1. double perovskite strontium aluminum tantalate, rhodium substitutional on tantalum, 1 out of 4: hybrid DFT (HSE06) (remark: doubtful: it includes the strain energy of another functional's geometry) energy of substitution 9.8 eV
2. RhIn2 (P4/mmm), Co substituting for Rh, 1 in 8: r2SCAN+rVV10 energy of substitution 1.4 eV
3. D022 NbPd3, lead substitutional on niobium, 1 out of 9: DFT (PBEsol) energy of substitution 1.0 eV
4. Sr3TaGa2O9 (P-3m1), germanium substitutional on gallium, 1 out of 4: SCAN+rVV10 (remark: doubtful: it includes the strain energy of another functional's geometry) energy of substitution -1.5 eV
5. MgCdZn2O4 (I-4), P substituting for O, 1 in 16: DFT (r2SCAN) energy of substitution 5.1 eV
6. stannite-type CZTSe, indium substitutional on copper, 1 out of 10: hybrid DFT (HSE06) (remark: doubtful) energy of substitution 1.3 eV
7. AuAg12Sn3 (Amm2), gallium substitutional on tin (site 1 of 2), 1 out of 6: MACE-MPA-0 (machine-learned potential) energy of substitution 0.0 eV
8. Ca2Pt3AuGe4 (C222), arsenic substitutional on germanium (site 1 of 3), 1 out of 12: DFT (r2SCAN) energy of substitution 0.1 eV
9. Cu3SbS4 (Pmn2_1), magnesium substitutional on copper (site 1 of 2), 1 out of 12: PET-OMat-S (machine-learned potential) energy of substitution -1.8 eV
10. beta-Y2NCl3 (C2/m), bromine substitutional on chlorine (site 2 of 3), 1 out of 18: DFT (r2SCAN) energy of substitution 0.6 eV
11. TiMo3Si2C6 (P3m1), boron substitutional on carbon (site 5 of 6), 1 out of 24: DFT (r2SCAN) (remark: doubtful: the cells may differ in a second way, such as a distortion that only some of them made, so their differences needn't come from the stated change) energy of substitution 0.6 eV
12. HfTi2N3 (P4/nmm), oxygen substitutional on nitrogen (next to 6 Ti), 1 out of 24: DFT (PBEsol) energy of substitution -1.6 eV
13. Ba2LaNbO6 (C2/m), phosphorus substitutional on oxygen (5-fold site), 1 out of 24: BLYP (remark: doubtful: it includes the strain energy of another functional's geometry) energy of substitution 6.7 eV
14. Y4N3 (Pm-3m), oxygen substitutional on nitrogen, 1 out of 24: r2SCAN+D3(BJ)-ATM (remark: doubtful) energy of substitution -2.6 eV
15. WMoCuAl9 (P312), gallium substitutional on aluminum (site 4 of 4), 1 out of 27: DFT (r2SCAN) energy of substitution 0.3 eV
16. Ti2NbTa2C5 (R-3m), hafnium substitutional on titanium, 1 out of 8: SevenNet-l3i5 (machine-learned potential) energy of substitution -0.1 eV